Simulation summary

Formula, Space group, Case, Method, Remark, Result
ScInAl2N4, "P-4m2, #115", (001)-plane biaxial strain: +2.4%, SCAN, -, calculated smallest direct gap 2.486 eV
Cd2GaBiO6, "R3, #146", -, MS1, -, calculated smallest direct gap 0.402 eV
MgZnSeTe, "R3m, #160", -, DFT (PBEsol), without LO-TO splitting, highest zone-center phonon 271 cm-1
CuAl5, "Pmmm, #47", -, DFT (r2SCAN), -, resistivity at 300 K 4 μΩ cm
BaSrO4, "Pmmm, #47", (1+1) SL, r²SCAN+D3(BJ)-ATM, -, mean electronic relative permittivity 3.106; long-wavelength refractive index (mean over directions) 1.762
Nb2Mo3N5, "P-6m2, #187", -, HSE12s, -, density of states within about 0.2 eV of the Fermi level 0.326 states/eV per atom
Si4GeC3, "P-43m, #215", (001)-plane biaxial strain: -0.8%, HSE03, -, calculated band gap 0.0 eV
SnSiGe2, "Pmm2, #25", at a pressure of 3 GPa, DFT (r2SCAN), -, longest distance from Si to its first shell of neighbours 2.544 Å; change in volume -3.980 %